Simulation summary

r2SCAN run on MgZrO3 (magnesium zirconium trioxide) (space group R-3), on the lattice of MgTiO3 finished: theoretical band gap = 5.1 eV